Simulation summary

## BaBe$_{13}$ [Fm-3c]
r2SCAN meta-GGA results
shear modulus: 99 GPa
Young's modulus: 217 GPa

## TlSmMo$_2$O$_8$ [P4/nnc]
r2SCAN meta-GGA results
shear modulus: 31 GPa
Young's modulus: 79 GPa

## PdGaF$_7$ [P-1]
r2SCAN+rVV10 results
shear modulus: 30 GPa
Young's modulus: 72 GPa

## K3SbO4 [P2/c]
r2SCAN+rVV10 results
shear modulus: 24 GPa
Young's modulus: 64 GPa

## Zn$_2$TeS [I-42d]
r2SCAN meta-GGA results
shear modulus: 30 GPa
Young's modulus: 78 GPa

## NaZr$_2$TaC$_2$O$_2$ [R-3m]
r2SCAN meta-GGA results
shear modulus: 114 GPa
Young's modulus: 279 GPa

## InSnF5 [P2/c]
r2SCAN meta-GGA results
shear modulus: 19 GPa
Young's modulus: 46 GPa

## SiS2F12 [R-3]
r2SCAN+rVV10 results
shear modulus: 8 GPa
Young's modulus: 21 GPa